First-principles data

- Re(0001) on ZrO2(−111) (baddeleyite structure): r²SCAN+rVV10 interface distance d_int 1.66 Å
- Ru (0001)–Ti-terminated tetragonal perovskite-type PbTiO3 (100) interface: r²SCAN+rVV10 interface distance d_int 2.08 Å
- W(110) on HfO2(110) (polar orthorhombic hafnia structure): r²SCAN+rVV10 interface distance d_int 2.05 Å
- Cu (111)–Zr-terminated orthorhombic perovskite-type CaZrO3 (010) interface: r²SCAN+rVV10 interface distance d_int 2.00 Å